HSE06 gives Al$_3$PSb$_2$ (Imm2) a calculated electronic band gap of 1.46 eV. r2SCAN predicts that Sr2TiAlO6 (#225) has an E$_{form}$ of -3.17 eV atom⁻¹.